First-principles data

GaAs (gallium(III) arsenide), Zn_i center, q = +2 / PBEsol / radial distance R of the 4 nearest As atoms from Zn: 2.52 Å / Zn–As bond-stretching force constant (4 nearest As neighbours): 3.1 eV/Å² / radial distance R of the 6 nearest Ga atoms from Zn: 2.93 Å / Zn–Ga bond-stretching force constant (6 nearest Ga neighbours): 1.4 eV/Å²